{"formula": "ZrO2: monoclinic ZrO2 with 1 C added and 3 O removed, in charge state −1, structure 763fc7", "xc": "r2SCAN meta-GGA", "energy relative to the initial configuration [eV]": -0.97}
{"formula": "GaN: GaN with 1 C and 3 F added, in charge state −1, structure 326b6b", "xc": "PBEsol", "energy relative to the initial configuration [eV]": 0.74}
{"formula": "SiO2: α-quartz with 2 C, 1 N and 1 H added, and 2 Si removed, structure fa42a1", "xc": "PBEsol", "energy relative to the initial configuration [eV]": 1.27}
{"formula": "Ge: germanium with 2 C and 1 N added, and 4 Ge removed, in charge state −1, structure a82797", "xc": "PBEsol", "energy relative to the initial configuration [eV]": 0.48}
{"formula": "Si: silicon with 4 H added, structure a4dc60", "xc": "PBEsol", "energy relative to the initial configuration [eV]": -2.72}
{"formula": "HfO2: monoclinic HfO2 with 1 Cu, 1 F and 1 H added, and 1 O removed, in charge state +1, structure 37d7fc", "xc": "PBEsol", "energy relative to the initial configuration [eV]": -0.58}
{"formula": "Cu: the Cu(111) surface with 3 O and 3 H added, structure b06fcf", "xc": "PBEsol", "energy relative to the initial configuration [eV]": -3.65}
{"formula": "AlN: AlN with 3 H added, in charge state +1, structure d13520", "xc": "r2SCAN meta-GGA", "energy relative to the initial configuration [eV]": -1.34}